First-principles data

Task: estimate the rev-vdW-DF2 result for MnC2N2S2 (C2/m) (spins 120° spiral).
Answer: mean distance to the closest neighbouring atom 1.430 Å

Task: estimate the r2SCAN meta-GGA result for Cr₅Fe₃Mn₃Si₅ (R3m, rhombohedral) (+3% biaxial strain in the (0001) plane, other dimensions held) (remark: doubtful).
Answer: mean distance to the closest neighbouring atom 2.449 Å, min. Si–1NN distance 2.375 Å and distance from silicon to the furthest atom in its first coordination sphere 2.997 Å

Q: What does GGA-PBEsol give for Cr2AgS4 (Fd-3m) (spins up-up-down-down)?
A: The mean distance to the closest neighbouring atom is 2.367 Å.

Q: What does r2SCAN meta-GGA give for Ru2AgCu4 (R3m) (+2.25% biaxial strain in the (0001) plane, other dimensions held)?
A: The mean distance to the closest neighbouring atom is 2.593 Å, the min. Ru–1NN distance is 2.627 Å and the distance from ruthenium to the furthest atom in its first coordination sphere is 2.920 Å.

Q: What does r2SCAN meta-GGA give for Cu₂O₄PdPt (P2/m, monoclinic) (-3% uniaxial strain along [001], other dimensions held)?
A: The mean distance to the closest neighbouring atom is 1.923 Å, the min. Pt–1NN distance is 1.899 Å and the distance from platinum to the furthest atom in its first coordination sphere is 1.899 Å.

Q: What does GGA-PBEsol give for Mo2V2FeCoGa2 (P-4m2) (on the lattice of Mo2Mn2FeCoGa2)?
A: The mean distance to the closest neighbouring atom is 2.496 Å and the average distance from the V site to its 8 nearest neighbors is 2.511 Å.

Q: What does r2SCAN meta-GGA give for Ba₂SiS₄ (barium orthothiosilicate) (Ama2, orthorhombic) (on the lattice of Sr2SiS4)?
A: The mean distance to the closest neighbouring atom is 2.338 Å and the mean distance between the Ba site and its first-shell neighbors is 3.087 Å.

Task: estimate the r2SCAN meta-GGA result for Hf5Ga2C3 (R-3m) (+1.6% biaxial strain in the (10-10) plane, other dimensions held).
Answer: mean distance to the closest neighbouring atom 2.403 Å, min. Hf–1NN distance 2.228 Å and distance from hafnium to the furthest atom in its first coordination sphere 2.372 Å

Q: What does r2SCAN meta-GGA give for CaKO₆Ta₂ (Fm3̄m, cubic) (on the lattice of KBaTa2O6)?
A: The mean distance to the closest neighbouring atom is 2.191 Å and the average distance from the Ca site to its 12 nearest neighbors is 2.862 Å.

Task: estimate the GGA-PBEsol result for BaO₆SrZr₂ (Pmm2, orthorhombic) (on the lattice of BaSrTi2O6).
Answer: mean distance to the closest neighbouring atom 2.094 Å and average distance from the Zr site to its 6 nearest neighbors 1.975 Å

Task: estimate the HSE06 hybrid DFT result for Cu₂MgSe₄Ti (I4̄, tetragonal) (on the lattice of MgCu2TiS4).
Answer: mean distance to the closest neighbouring atom 2.325 Å and average distance from the Se site to its 4 nearest neighbors 2.345 Å

Q: What does r2SCAN meta-GGA give for Nb₄Ni₃ (P6/mmm, hexagonal) (on the lattice of Nb4Au3)?
A: The mean distance to the closest neighbouring atom is 2.702 Å and the average distance from the Ni site to its 12 nearest neighbors is 2.865 Å.

Task: estimate the GGA-PBEsol result for NbMn2Fe (P4/mmm) (on the lattice of NbRu2Fe).
Answer: mean distance to the closest neighbouring atom 2.613 Å and average distance from the Mn site to its 14 nearest neighbors 2.817 Å

Q: What does HSE06 hybrid DFT give for F₆FeGaRb (P312, trigonal) (+1.2% shear strain between [0001] and [1-100])?
A: The mean distance to the closest neighbouring atom is 2.024 Å, the min. Rb–1NN distance is 2.828 Å and the distance from rubidium to the furthest atom in its first coordination sphere is 2.864 Å.

Q: What does HSE06 hybrid DFT give for K₂SnBr₆ (potassium hexabromostannate(IV)) (I4/m, tetragonal) (on the lattice of K2GeBr6)?
A: The mean distance to the closest neighbouring atom is 2.787 Å and the average distance from the Sn site to its 6 nearest neighbors is 2.606 Å.

Task: estimate the r2SCAN meta-GGA result for Al₂Ti (Cmcm, orthorhombic) (on the lattice of TiSi2).
Answer: mean distance to the closest neighbouring atom 2.510 Å and mean distance between the Al site and its first-shell neighbors 2.714 Å